Computed values

Formula & Case & Method & Remark & Result \\
\hline
amorphous GaZnO_x (Ga/Zn = 1/2) & Zn atom (bonded to 4 O; 3.42 Å from the defect) at interstitial H (charge -1; as H on metal; nearest metals Ga at 1.6 Å, Ga at 2.4 Å, Zn at 3.0 Å, Zn at 3.2 Å and Zn at 3.3 Å) & r²SCAN & such values missed their lab check; a learned potential made the glass; usually not the lowest form at this charge; includes a lasting rearrangement of the glass & ⁶⁷Zn quadrupolar coupling constant C_Q 15.0 MHz; asymmetry parameter η of the electric field gradient tensor 0.59 \\
amorphous GaZnO_x (Ga/Zn = 1/5) & Zn atom (bonded to 3 O; to 4 O without the defect; 2.25 Å from the defect) at an O vacancy holding two H (charge +2; as one H on metal and a hydroxyl; the missing O was bonded to 4 Zn; nearest metals Zn at 1.9 Å, Zn at 1.9 Å, Zn at 2.3 Å, Zn at 2.9 Å and Zn at 3.1 Å) & HSE06 on r²SCAN geometries & such values missed their lab check; a learned potential made the glass & ⁶⁷Zn quadrupolar coupling constant C_Q 52.3 MHz \\